crystal & case & theory & remark & result \\
\hline
a free-standing (100) film of 8 cation layers cut from polar orthorhombic (Pca21) HfO2 & polar axis c, in-plane lattice relaxed, with areas as cut, bare & one-shot HSE06 on r2SCAN+rVV10 orbitals and geometries & not checked against measurements; the k-mesh can miss a band edge & energy from the valence band maximum to the vacuum level (average of both surfaces) 8.82 eV; mean electron affinity of the two faces 2.94 eV; computed electronic band gap (counting any surface states) 5.9 eV \\
isolated slab with 3 metal-atom layers built from bulk ferroelectric Pca21 Hf$_{0.5}$Zr$_{0.5}$O$_2$ in the (111) orientation & polarization along c, alternating Hf and Zr planes, 1 F⁻ adsorbed on the positive surface and as many O replaced by F on the negative surface per 45 Å² cell & one-shot HSE06 on r2SCAN+rVV10 orbitals and geometries & this method missed its lab check; the k-mesh can miss a band edge & ionisation energy from the bulk band edge (polarisation's positive face) 8.43 eV; bulk-based ionization potential (IP) of the negative polar face 8.05 eV \\
a free-standing (110) film of 7 cation layers cut from tetragonal (P42/nmc) ZrO2 & indexed on a 3.6 × 3.6 × 5.2 Å cell, bare & r2SCAN+rVV10 & the same calculation in HSE06 missed its lab check; it may have no barrier to the lower form; only metastable; the k-mesh can miss a band edge & ionization energy from the bulk VBM averaged over both surfaces 8.11 eV \\